Simulation summary

LAK on r2SCAN geometries gives a Ga atom (neighbours O at 1.79, 1.87, 1.99 and 2.24 Å; H at 1.63 Å; nearest metal Ga at 2.80 Å; 1.63 Å from the defect) at an O vacancy holding one H (charge +1; as H on metal; the missing O was bonded to 3 Ga; nearest metals Ga at 1.7 Å, Ga at 1.9 Å, Ga at 2.2 Å, In at 3.2 Å and Ga at 3.7 Å) in amorphous In-Ga-O with In:Ga = 1:2 (remark: such values missed their lab check; a learned potential made the glass; includes a lasting rearrangement of the glass; the sign means little, as η is near 1) a ⁷¹Ga C_Q of 20.8 MHz and an asymmetry parameter of the nuclear quadrupole interaction of 0.89. HSE06 on r2SCAN geometries gives a Ga atom (bonded to 4 O at 1.81 to 1.90 Å) in amorphous Ga-Zn-O with Ga:Zn = 2:1 (pristine, quenched model 7) (remark: such values missed their lab check; a learned potential made the glass) a ⁷¹Ga C_Q of 16.5 MHz. r2SCAN meta-GGA predicts that a Ga atom (bonded to 5 O at 1.86 to 2.06 Å) in amorphous Ga-Zn-O with Ga:Zn = 5:1 (pristine, quenched model 5) (remark: such values missed their lab check; a learned potential made the glass) has a ⁷¹Ga C_Q of -8.0 MHz and an asymmetry parameter of the nuclear quadrupole interaction of 0.28. r2SCAN meta-GGA gives a Ga atom (bonded to 4 O at 1.83 to 1.87 Å) (the highest in coupling of 3 such) in amorphous oxide with a metal composition of In:Ga:Zn = 1:4:1 (pristine, quenched model 6) (remark: such values missed their lab check; a learned potential made the glass; the sign means little, as η is near 1) a ⁷¹Ga C_Q of 8.9 MHz and an asymmetry parameter of the nuclear quadrupole interaction of 0.97. LAK on r2SCAN geometries predicts that a Ga atom (bonded to 4 O; 3.37 Å from the defect) at interstitial H (charge -1; as H on metal; nearest metals Ga at 1.5 Å, Ga at 2.6 Å, Ga at 3.4 Å, Ga at 3.4 Å and Ga at 3.5 Å) in amorphous Ga2O3 (remark: such values missed their lab check; a learned potential made the glass; usually not the lowest form at this charge) has a ⁷¹Ga C_Q of -23.7 MHz. HSE06 on r2SCAN geometries gives a Ga atom (with a share of the trapped electrons; neighbours O at 1.87, 1.88 and 1.92 Å; nearest metal Ga at 2.41 Å; 2.88 Å from the defect) at interstitial H (charge -1; as a hydroxyl; nearest metals Ga at 2.6 Å, Ga at 2.7 Å, Ga at 2.8 Å, Ga at 2.9 Å and Ga at 3.0 Å) in amorphous In-Ga oxide (In:Ga = 1:5) (remark: such values missed their lab check; a learned potential made the glass; metals trap two of the electrons, and in HSE06 such forms are almost never as stable as charge +1; includes a lasting rearrangement of the glass) a ⁷¹Ga C_Q of -22.7 MHz and an asymmetry parameter of the nuclear quadrupole interaction of 0.56.